First-principles data

Q: What does DFT-r2SCAN give for the (31-3) facet of ordered Mg0.25Zn0.75O (No. 8)?
A: The surface energy is 1.3 J/m².

Task: estimate the DFT-r2SCAN result for the (10-12) surface of Na3Ge5SbO14 (P321).
Answer: surface energy 1.1 J/m²

Task: estimate the DFT-r2SCAN result for the (001) facet of Li3Zn2Be2Al3S10 (No. 4).
Answer: surface energy 0.5 J/m²

Q: What does DFT-r2SCAN give for the (101) surface of NiPd3 (P4/nmm)?
A: The surface energy is 1.8 J/m².